Q: What does LDA give for Cu<sub>2</sub>Bi<sub>2</sub>AsNCl<sub>2</sub> (space group R3m, rhombohedral) (at 1.5 GPa)?
A: The density of states within about 0.2 eV of the Fermi energy is 0.485 states/eV per atom.

Q: What does PBE give for Fe<sub>2</sub>Ni<sub>3</sub>Ag<sub>3</sub> (space group P4mm, tetragonal)?
A: The density of states within about 0.2 eV of the Fermi energy is 1.196 states/eV per atom and the maximum local spin moment is 3.024 μ_B.

Task: estimate the PBE result for Zr<sub>6</sub>Au<sub>2</sub>Cu (space group C2/m, monoclinic) (+1.2% shear strain between [010] and [100]).
Answer: density of states within about 0.2 eV of the Fermi energy 0.589 states/eV per atom, strain energy 0.496 meV atom⁻¹ and shear stress τ 0.624 GPa

Task: estimate the LDA result for Ga<sub>2</sub>NP (space group R3m, rhombohedral).
Answer: density of states within about 0.2 eV of the Fermi energy 0.083 states/eV per atom

Q: What does PBE give for ordered W<sub>0.75</sub>Mo<sub>0.25</sub>N (space group P3m1, trigonal)?
A: The density of states within about 0.2 eV of the Fermi energy is 0.660 states/eV per atom.

Q: What does rSCAN give for WReS<sub>2</sub>Se<sub>2</sub> (space group P-6m2, hexagonal)?
A: The density of states within about 0.2 eV of the Fermi energy is 0.370 states/eV per atom.

Q: What does PBE give for an ultrathin sheet of Ta<sub>2</sub>SiTe<sub>2</sub>?
A: The density of states within about 0.2 eV of the Fermi energy is 0.289 states/eV per atom and the mean in-plane stiffness (2D Young's modulus) is 121.1 N/m.

Q: What does PBEsol give for Hf<sub>2</sub>SSe<sub>2</sub>Te (space group P3m1, trigonal) (-1.2% biaxial strain in the (0001) plane)?
A: The density of states within about 0.2 eV of the Fermi energy is 0.226 states/eV per atom.

Q: What does SCAN give for Ag5InSnSb (space group Pmm2) (+3% biaxial strain in the (001) plane)?
A: The density of states within about 0.2 eV of the Fermi energy is 0.254 states/eV per atom.

Task: estimate the PBEsol result for MgLiSn (space group F-43m, cubic) (+3% uniaxial strain along [111]).
Answer: density of states within about 0.2 eV of the Fermi energy 0.436 states/eV per atom, mean carrier speed at the Fermi energy 8.174 10⁵ m/s and strain energy 2.229 meV atom⁻¹

Task: estimate the PBE result for ordered Hf<sub>0.5</sub>Zr<sub>0.5</sub>N (space group R3m, rhombohedral).
Answer: density of states within about 0.2 eV of the Fermi energy 0.336 states/eV per atom and mean carrier speed at the Fermi energy 6.319 10⁵ m/s

Q: What does revPBE give for Co3Cu4Pt (space group P3m1)?
A: The density of states within about 0.2 eV of the Fermi energy is 0.603 states/eV per atom, the spin polarization near the Fermi level is -46.32 % and the maximum local spin moment is 1.641 μ_B.

Q: What does PW91 give for Cu2TlSe2 (space group I4/mmm) (+1.2% biaxial strain in the (100) plane)?
A: The density of states within about 0.2 eV of the Fermi energy is 0.450 states/eV per atom.

Q: What does r2SCAN give for famatinite Cu3SbS4 (space group I-42m) (-3% biaxial strain in the (100) plane)?
A: The density of states within about 0.2 eV of the Fermi energy is 0.135 states/eV per atom, the strain energy is 9.905 meV atom⁻¹ and the average in-plane stress (tensile positive) is -2.688 GPa.

Task: estimate the r2SCAN+SOC result for AgCuPdSn (space group R3m, rhombohedral) (at 12 GPa).
Answer: density of states within about 0.2 eV of the Fermi energy 0.295 states/eV per atom

Q: What does PBEsol give for BaPd<sub>2</sub>PAs (space group P4mm, tetragonal)?
A: The density of states within about 0.2 eV of the Fermi energy is 0.358 states/eV per atom.